Computed values

| compound | system | method | remark | result |
|---|---|---|---|---|
| Cu at the Σ5 (001) twist grain boundary in bcc Mo | one solute atom per 0.99 nm² | r2SCAN meta-GGA | this method missed its lab check | lowest segregation energy, referenced to a substitutional site in bulk Mo (negative values favour segregation) -0.89 eV |
| cobalt at the coincidence-lattice interface of molybdenum (110) with the titanium-terminated (111) face of TiN | substituting on the most compressed Mo site, one solute atom per 0.98 nm², matched at 14:13 surface cells, rotated by 0.8°, TiN strained by 0.2% and -2.7% | r2SCAN meta-GGA | not checked against measurements; an idealized interface, with no sites tried inside the TiN | E_seg vs. substitutional solute in bulk Mo (E_seg < 0: segregation favored) 0.10 eV |